Q: What does PBEsol ΔSCF on r²SCAN+rVV10 geometries give for a Cl atom (in Cl3W; bonded to W, and to Ru of the surface; one of 2 alike) of reacted WCl5 (split into Cl3W (on Ru) and 2 × Cl (on Ru)) on clean Ru(0001) (adsorbate coverage of 0.99 per nm²) (remark: its lab check passed, but had no case like this; other products may be lower)?
A: The Fermi-referenced Cl 2p3/2 XPS binding energy calibrated to a single measured peak is 198.72 eV.